Al1 Cd4 In1 Mg12 Se18 Tl2 (Pm, #6) / r²SCAN / formation energy: -1.2 eV per atom
F36 K1 Na11 Rh6 (R3, #146) / r²SCAN / bulk modulus: 34 GPa
N1 Nd5 Se4 (C2/m, #12), (151) surface / GGA-PBEsol / work function: 2.7 eV
Bi12 In19 Ir1 O48 (R-3, #148) / r2SCANh / volume: 15 Å³ per atom
Cu2Se (copper(I) selenide) (P-3m1, #164) / GGA-PBEsol / magnetic moment: 0.0 μB per atom
Mn2 O6 Sn1 (Pbcn, #60) / r²SCAN / largest atomic moment: 2.42 μB / magnetisation: 0.00 T / lead of parallel spins over the best other order: -23 meV per magnetic atom
Pt3Ag2 (Cmcm) / r²SCAN / density: 16.64 g/cm³ / energy above competing phases: 50 meV/atom / cohesive energy: 4.57 eV/atom / states at Fermi level: 0.57 per eV per atom
MgV2O6 (Pbca) / r2SCAN+U / bulk modulus: 62 GPa